Simulation summary

formula, symmetry, system, method, calculated widest band gap in the vicinity of the Fermi level [eV], calculated E_LUMO − E_HOMO [eV]
trigonal Ba₃SrNb₂O₉, P3̄m1, "substitutional La impurity at the Ba site (La_Ba) (12-fold site), substitution level 1/6", HSE, 4.145, 0.000
sinoite (disilicon dinitride oxide), -, "neutral O monovacancy (V_O), 30-atom simulation cell", HSE06@PBE, 5.723, 5.723